First-principles data

initially unpassivated iridium (100) surface with bromine adsorbed to an areal density of 13.6 atoms/nm², cell area 1.18 nm² / r2SCAN+rVV10 (remark: a rebuilt layer, which a real surface needn't reach; this method missed its lab check on level shifts) / electronic work function 6.07 eV / Δφ vs. the unmodified surface 0.34 eV
hafnium nitride (HfN) (space group Fm3̄m), freestanding NW (wire axis ∥ [110], D = 0.43 nm), 4-atom Hf₂N₂ repeat unit / RPBE on rescaled r2SCAN geometries (remark: this method missed its lab check on elements' work functions; counted from a Fermi level inside its gap) / electron work function 3.69 eV